## carbon (C) (Fd-3m), ε_biax = +2% in the (110) plane
AIREBO (force field) results
lowest Γ-point phonon frequency excluding acoustic modes (imaginary reported as negative): 1501 cm^-1

## K2NiF4-type Ba₂ZrS₄, +1% (001) biaxial strain, out-of-plane dimension fixed
LDA results
lowest Γ-point phonon frequency excluding acoustic modes (imaginary reported as negative): -39.70 cm^-1

## ceria (CeO₂)
GGA-PBEsol results
lowest Γ-point phonon frequency excluding acoustic modes (imaginary reported as negative): 279.8 cm^-1
ε∞ (isotropic average): 7.821
isotropically averaged refractive index n(λ → ∞): 2.796
birefringence (ne − no): 0.000
measured: electronic permittivity = 5.31 (fluorite), refractive index = 2.2 (cubic, at 5000 nm)

## L10 iron platinum (P4/mmm), ε_biax = -1% in the (001) plane
MEAM (force field) results
lowest Γ-point phonon frequency excluding acoustic modes (imaginary reported as negative): 169.0 cm^-1

## MgCdZnSe₃ (P3m1)
GGA-PBE results
lowest Γ-point phonon frequency excluding acoustic modes (imaginary reported as negative): 35.90 cm^-1

## rutile tin dioxide (P4₂/mnm), +2% (110) biaxial strain, out-of-plane dimension fixed
SevenNet-0 (machine-learned potential) results
lowest Γ-point phonon frequency excluding acoustic modes (imaginary reported as negative): 127.3 cm^-1

## Na3As (P63/mmc), on the lattice of Na3Sb
LDA results
lowest Γ-point phonon frequency excluding acoustic modes (imaginary reported as negative): 53.78 cm^-1

## In4AlP5 (R3m)
GFN1-xTB (tight binding) results
lowest Γ-point phonon frequency excluding acoustic modes (imaginary reported as negative): 34.89 cm^-1

## Mg₆SSe₄Te (P3m1)
GGA-PBE results
lowest Γ-point phonon frequency excluding acoustic modes (imaginary reported as negative): 28.63 cm^-1

## SiGeO₄ (Cmmm)
GGA-PBE results
lowest Γ-point phonon frequency excluding acoustic modes (imaginary reported as negative): 184.9 cm^-1
ε∞ (isotropic average): 3.942
isotropically averaged refractive index n(λ → ∞): 1.986

## Cu₆CSe (P-6m2)
PET-MAD-S 1.6 (machine-learned potential) results
lowest Γ-point phonon frequency excluding acoustic modes (imaginary reported as negative): -292.3 cm^-1

## TaNbBi₂ (Imm2)
GGA-PBEsol results
lowest Γ-point phonon frequency excluding acoustic modes (imaginary reported as negative): 81.74 cm^-1

## MnP-type nickel monosilicide
PET-OMat-S (machine-learned potential) results
lowest Γ-point phonon frequency excluding acoustic modes (imaginary reported as negative): 156.5 cm^-1

## TiNb5N6 (R32)
PET-MAD-S 1.6 (machine-learned potential) results
lowest Γ-point phonon frequency excluding acoustic modes (imaginary reported as negative): 186.7 cm^-1

## Hf₅Al₂C₃ (R-3m)
SevenNet-0 (machine-learned potential) results
lowest Γ-point phonon frequency excluding acoustic modes (imaginary reported as negative): 33.48 cm^-1

## Al2NP (P-4m2)
MACE-MPA-0 (machine-learned potential) results
lowest Γ-point phonon frequency excluding acoustic modes (imaginary reported as negative): 204.1 cm^-1